compound & system & functional & remark & length of the shortest adsorbate-to-surface H-Ge bond [Å] \\
\hline
atomic H adsorbed on bare Ge(111), with adatoms and rest atoms (2×2) & coverage of 0.60 nm⁻² & r2SCAN+rVV10 & the gap nearly closes, so it's sensitive to the cell and method & 1.54 \\